DFT results

[DFT-HSE06] PdPtTa4S4Se8, sheet (remark: doubtful: it includes the strain energy of another functional's geometry): mixing enthalpy ΔH_mix with respect to PdTa2S2Se4 and PtTa2S2Se4 in the same 2D structure = -0.722 meV atom⁻¹